First-principles data

[RPBE on rescaled r²SCAN geometries] Pd-Al compound Pd₂Al₃ (space group P3̄m1), free-standing (112̄0) slab, 0.42 nm thick,, 2-atomic-layer film with current flowing along [11̄00] at 300 K (remark: not checked against measurements): ballistic conductance per unit width = 5.50 G₀/nm, ballistic conductance per unit cross-sectional area = 0.997 ×10¹⁵ S/m², ballistic conductance per area normalized to the bulk value = 1.78, CRTA conductivity divided by the bulk value at identical τ = 1.12
[r²SCAN+rVV10 on rescaled r²SCAN geometries] Hf (space group P6₃/mmc), point defect Fᵢ, p(HF) = p(H₂) = 1 bar, assuming no compound formation (remark: not checked against measurements; beyond the dilute limit, so only a formal value): base-10 logarithm of the solid solubility of fluorine at 100 °C in atoms per matrix atom = 12.6, base-10 logarithm of the solid solubility of fluorine at 400 °C in atoms per matrix atom = 5.1, base-10 logarithm of the solid solubility of fluorine at 800 °C in atoms per matrix atom = 1.6
[r²SCAN+rVV10//rev-vdW-DF2] reaction Rh(C2H4)2(acac)* → Rh(C2H4)(acac)* + C2H4* on Rh(111) precovered with 10.2 Si per nm², 1.57 nm² cell, acac: acetylacetonate (remark: the same calculation in rev-vdW-DF2 missed its lab check on clean surfaces' barriers; no saddle was found on the path; the slab's lower magnetic state isn't used; the clean surface's value is doubtful; further bonds break past the saddle; it binds differently on the clean surface): highest energy along the proposed pathway minus the clean-surface value, both relative to the gas phase = -0.88 eV
[r²SCAN on HSE06 geometries] alpha-Al2O3 (space group R-3c), Ge on Al's site next to interstitial O, charge 0, spin 1/2, about C1 symmetry, nucleus: Al with 7 O at 1.87 to 2.12 Å, 2.01 Å from the atom with the most spin (remark: this charge is never the stable one): ²⁷Al quadrupolar coupling constant = -2.17 MHz, N↑ − N↓ in the atom's Voronoi cell = -0.006 electrons
[r²SCAN ΔSCF on r²SCAN+rVV10 geometries] bare Cu2O(111), Si atom (in H8NSi3; bonded to 3 H and N, and to Cu of the surface) of reacted trisilylamine (split into H8NSi3 (on Cu and O) and H (on Cu)), coverage 0.81 per nm² (remark: not checked against measurements; another termination may be more stable; the surface is metastable, as it has a lower form; other products may be lower): Si 2p3/2 core-electron binding energy shift (ΔCEBE) relative to Si attached to 3 H and N in an isolated SiH₃(NSi₂H₆) molecule = -0.50 eV, initial-state Si 2p3/2 CLS vs. Si bonded to 3 H and N in gas-phase SiH₃(NSi₂H₆) = 1.50 eV, final-state relaxation contribution to the Si 2p3/2 BE shift with respect to the Si atom bonded to 3 H and N in the gas-phase SiH₃(NSi₂H₆) molecule = -2.00 eV
[LAK on r²SCAN geometries] AlP:C (F-43m, [C] = 1.5×10²¹ cm⁻³, 6.25% of the Al sublattice), periodically repeated neutral dopants, lattice constants fixed at the undoped r2SCAN values, no SOC (remark: not checked against measurements): shift of the valence band maximum on doping, referenced to the host atomic cores = 0.070 eV, Bloch character retained by the valence band edge = 94 %, proportion of the VBM wavefunction residing on C = 0.9 %, valence-band-edge spin splitting ΔEv (minority − majority) = 0.031 eV, ΔE_CBM (doped minus undoped, host cores aligned) = -0.010 eV, band-unfolding weight of the CBM state = 90 %
[ωB97M-V/SMD//B3LYP-D4] the aqueous cleavage of the Si-O bond of SiF3-OZr(OH)3 (a cluster model of a silicate of Zr) by HF, 3 further explicit waters, etchant at 1 mol/L, associative path (remark: this method missed its lab check; includes the metal's uptake of water; the metal may hold too few waters; forms with a further bridge, which can be much lower, were left out): ΔE_elec of the adduct intermediate Int3 vs. separated reactants = -136.8 kJ/mol, relative electronic energy of the H-transfer transition state TS4 (separated reactants as zero) = -128.4 kJ/mol, E_rel of intermediate 4 (adduct, electronic energy, zero at isolated reactants) = -129.0 kJ/mol, ΔEel(TS5, Si–O cleavage) vs. separated reactants = -105.9 kJ/mol, relative electronic energy of the product complex (separated reactants set to zero) = -124.4 kJ/mol
[rev-vdW-DF2] the reaction Al(CH3)* → Al* + CH3* on Al-terminated Al3Ti(110) precovered with 5.7 Al(CH3) per nm², 1.4 nm² cell (remark: this method puts whole depositions too far uphill; the layer rearranges into a lower form than its reference; the layer has a lower arrangement that the search missed; the search may have missed a lower arrangement of the layer): reaction energy for separately adsorbed reactants and products = -0.02 eV
[rev-vdW-DF2//r²SCAN+rVV10] O₃ on 1 ML H-capped Ge(111) (one H atop each top Ge), coverage 0.80 per nm², reacted: split into O (on Ge) and O2 (on Ge), 1 O-O bond opened (remark: not checked against measurements; other products may be lower): reactive adsorption energy relative to the gas-phase molecule (negative = exothermic) = -4.28 eV
[RPBE//rev-vdW-DF2] RuCl(ads) → Ru(ads) + Cl(ads) on mixed Al/Ru-terminated RuAl(110): activation barrier relative to the adsorbed reactant = 0.76 eV
[optB88-vdW//rev-vdW-DF2] adsorbed N atom on NH-precovered Ru(101̄5), NH precoverage 8.9 × 10¹⁴ cm⁻², cell cross-section 1.35 nm^2 (remark: the same calculation in rev-vdW-DF2 missed its lab check on clean surfaces; the layer rearranges into a higher form than its reference, and a lower one may exist): formation energy w.r.t. NH₃(g) + H₂(g) = 0.78 eV, adsorption energy penalty vs. the clean surface (positive = weaker binding) = 1.10 eV
[HSE06] anatase TiO₂, point defect Sᵢ, ground-state configuration along the migration path (remark: not checked against measurements): minimum principal component of the elastic dipole tensor, charge state +2, Fermi level at the valence band maximum (positive for expansion) = 10.8 eV, elastic dipole P_mid (intermediate eigenvalue, positive for outward expansion of the crystal), charge +2, EF = VBM = 19.3 eV, largest principal value of the elastic dipole tensor in charge state +2 with the Fermi level at the VBM (positive for lattice expansion) = 22.1 eV
[r2SCAN] C-doped GaP (F-43m, 7.7×10²⁰ cm⁻³, 3.12% of P sites substituted), periodically repeated neutral dopants, lattice constants fixed at the undoped r2SCAN values, no SOC (remark: not checked against measurements): hole Fermi energy measured down from the top of the valence band = 0.208 eV, conduction band edge energy measured from the Fermi level = 2.063 eV
[HISS] O-site vacancy in 5:1 In:W amorphous oxide (cation atomic ratio), site mean (remark: a learned potential made the glass; not checked against measurements): minimum one-hop energy barrier for vacancy migration, charge +2 = 0.67 eV
[PBEsol on r²SCAN geometries] VN (vanadium nitride) (space group P6̄m2), molybdenum diffusion via vacancies, V-site substitutional–vacancy pair, vacancy also on the V site (remark: the same calculation in r2SCAN missed its lab check): activation energy of diffusion at a fixed vacancy concentration = 2.64 eV
[PBEsol on r²SCAN+rVV10 geometries] vacuum-separated Hf₀.₅Zr₀.₅O₂ (111) slab containing 6 cation layers and constructed from the monoclinic structure (space group P21/c), Hf and Zr in alternate planes, bare, doped with 1 Si for Hf per 49 Å² cell, dopants in the outermost cation layer (remark: the same calculation in r2SCAN+rVV10 missed its lab check; includes a lasting rearrangement of the host): silicon segregation energy ΔE_seg (zero at the film center, negative = more stable) = -1.785 eV per Si
[r²SCAN on HSE06 geometries] GaN (gallium nitride), In_Ga-Cd_Ga, charge 0, spin 1/2, about Cs symmetry, nucleus: N with 2 Ga at 1.89 Å, 1 In at 2.11 Å and 1 Cd at 2.14 Å, 3.39 Å from the atom with the most spin: ¹⁴N nuclear quadrupole coupling constant = 0.77 MHz, N↑ − N↓ in the atom's Voronoi cell = 0.147 electrons
[r2SCAN] non-crystalline Ga-Zn oxide of metal composition Ga:Zn = 2:1, O atom (bonded to 3 Ga; 3.64 Å from the defect) at interstitial H (charge +1; as a hydroxyl; nearest metals Ga at 2.3 Å, Zn at 2.5 Å, Zn at 2.5 Å, Ga at 2.9 Å and Ga at 3.1 Å) (remark: not checked against measurements; a learned potential made the glass; without the cell's charged background, about 0.2 eV higher per unit of positive charge; with the core hole its sign may differ): initial-state contribution to the O 1s binding energy shift from the average over O atoms in the defect-free film = -0.40 eV, initial-state chemical shift of the O 1s XPS binding energy from the same atom's defect-free value = 0.29 eV
[HSE06] β-SiC, C_Si-B_Si, minimum-energy configuration at every charge state (remark: the pair may not be bound; not checked against measurements): ε(0/1−) − Ev = 0.91 eV, pressure coefficient of ε(0/-1) − EV = -15 meV/GPa, pressure coefficient of the (0/-1) transition level relative to the conduction band, as depth below the CBM = 13 meV/GPa
[transition-state theory with Eckart tunneling on ωB97M-V//ωB97X-D3(BJ)] the gas-phase addition CrO2Cl2 + SiH2Cl2 → CrO(SiH2ClO)Cl3 (remark: not checked against measurements; part of the path wasn't followed, so the barrier may be higher; may be far slower at low pressure): log₁₀ reaction probability per collision (100 °C, high-pressure limit) = -23.7, log₁₀ reaction probability per collision (200 °C, high-pressure limit) = -19.8, log₁₀ reaction probability per collision (300 °C, high-pressure limit) = -17.3, log₁₀ reaction probability per collision (400 °C, high-pressure limit) = -15.6
[PBEsol] CoSi (space group P213), randomly placed interstitial C atoms, 3.1 per 100 lattice sites, begun with parallel moments (remark: the interstitials may not be on their most stable site): typical C–C NN distance = 2.75 Å, typical shortest C–Co distance for each C atom = 1.87 Å, typical shortest C–Si distance for each C atom = 1.88 Å, typical Co–Co NN distance = 2.67 Å, typical shortest Co–Si distance for each Co atom = 2.30 Å, typical Si–Si NN distance = 2.68 Å
[rev-vdW-DF2//r²SCAN+rVV10] hydroxylated rutile SnO₂(110) at terminal and bridging OH coverages of 4.7 and 4.7 per nm², reaction OH* + NH3 → NH2* + H2O (surface group's replacement), periodic surface cell, 1.29 nm² (remark: not checked against measurements; sensitive to the slab's thickness): adsorption energy before reaction (negative if bound) = -0.58 eV, energy change from separated reactants to products still adsorbed on the surface = -0.15 eV
[HSE06+D3(BJ)] an O vacancy near the interface of amorphous HfO2 on monolayer MoS2, 4.3 Å into the amorphous HfO2 from interface 2, at a site bonded to 4 Hf (remark: one site in one model; one charge is only metastable; includes a wider rearrangement of the stack; not converged with the cell's size; a lower structure may be missing; this method missed its lab check; includes rebonding): ε_vert(+1 → +2) − E_VBM(monolayer MoS₂) = 1.63 eV, Franck-Condon relaxation energy in charge state +2 after the vertical transition from +1 = 1.80 eV, mass-weighted atomic displacement on charge capture or emission, ΔQ (+2/+1) = 25.8 amu^½ Å
[RPBE//r²SCAN+rVV10] diamond(111), with one H on each top C atom, after replacing 4.6 H per nm² by Cl, removal of one surface atom as CCl(g), 0.88 nm^2 surface supercell (remark: not checked against measurements; an upper bound): removal energy at the easiest site found, with any ligands taken from the surface = 8.63 eV
[LAK + Landauer transport] substitutional Zn on Si sites at the (131) twin boundary in C54 TiSi₂, solute density 2.74 per nm², axis labels chosen so that a < b < c (remark: the same calculation in r2SCAN missed its lab check on pure metals' clean boundaries; may not be converged): additional specific resistance due to the solute = -0.2 fΩ m², areal resistance = 1.71 fΩ m², R̄ = 51.8 %, ballistic Landauer conductance per unit area = 0.3032 ×10¹⁵ S/m²
[r2SCAN] Cu (fcc) sigma-9 (114)[11̄0] symmetric tilt boundary containing Zn, 1.08 nm² per solute atom (remark: not checked against measurements): surface segregation energy from a substitutional site in bulk Cu, solute at its most stable site on either fracture surface (negative if bound) = -0.30 eV
[r²SCAN+rVV10] CaMgSi₂O₆ in non-crystalline form, reaction Ca-O + NH3 → Ca-NH2 + H-O of one molecule with one Ca-O bond, selected Ca–O bond, r = 2.31 Å, low TS and product energy, Ca (attacked) bound to 6 O, O (leaving) bound to 1 Si and 2 Ca at 108° and 132° to the bond (remark: barely checked against measurements; a learned potential made the glass; other bonds change too; probably about 0.2 eV too low, to judge by coupled cluster on molecules; the search is unsure in glasses with a metal; the attacked bond doesn't fully break): energy of the transition state with respect to the separated reactants (free molecule and glass) = 0.60 eV
[LAK on r²SCAN geometries] non-crystalline Ga-Zn oxide of metal composition Ga:Zn = 5:1, O atom (bonded to 2 Ga and 1 Zn; 3.38 Å from the defect) at an O vacancy with one H 2.1 Å away (charge -1; as H on metal; the missing O was bonded to 3 Ga; the metals nearest to the vacant site are Ga at 1.5 Å, Ga at 1.7 Å, Ga at 2.5 Å, Ga at 3.5 Å and Zn at 3.5 Å) (remark: such values missed their lab check; a learned potential made the glass; metals trap two of the electrons): ¹⁷O quadrupolar coupling constant C_Q = 5.11 MHz
[r²SCAN ΔSCF] GaAs (gallium arsenide), Si_Ga-Cu_Ga, charge -1, atom: As with 1 Cu at 2.37 Å, 1 Si at 2.37 Å and 2 Ga at 2.46 Å, 2.4 Å from the defect (remark: such values missed their lab check; one k-point can split like atoms by about 0.3 eV): ΔEB(As 3d) relative to the perfect crystal = -0.29 eV, As 3d initial-state CLS vs. defect-free bulk = -0.32 eV, screening contribution to the As 3d binding-energy shift with respect to the pristine crystal = 0.03 eV
[r2SCAN] non-crystalline In-Ga oxide of metal composition In:Ga = 3:1, Ga atom (bonded to 5 O; 2.40 Å from the defect) at an O vacancy holding two H (charge +2; as one H on metal and a hydroxyl; the missing O was bonded to 3 In and 1 Ga; nearest metals Ga at 2.0 Å, In at 2.1 Å, In at 2.2 Å, In at 2.4 Å and In at 3.6 Å) (remark: such values missed their lab check; a learned potential made the glass): ⁷¹Ga quadrupolar coupling constant C_Q = 11.3 MHz, asymmetry parameter η of the electric field gradient tensor = 0.69
[B3LYP-D4/C-PCM] intermediate formed during Cd–Te scission of the CdTe model cluster Cd(OH)(H₂O)₂-TeH by aqueous HCl, 3 further explicit waters, etchant at 1 mol/L, its parts already together, a path on which the metal first binds the new group; at this point: with the bond whole and a new group other than water on the metal: distance between the central Cd and the leaving Te = 2.743 Å, cadmium–chlorine distance in the new bond = 2.501 Å, angle θ between the newly formed bond and the bond to the leaving group (LG) = 136 degrees
[binary-encounter-Bethe (BEB) theory on G0W0 levels//ωB97X-D3(BJ)] gaseous OsI, name: osmium monoiodide (remark: not checked against measurements): total electron ionization (EI) cross-section maximum = 13.4 Å², position of the maximum in the electron ionisation cross-section = 56 eV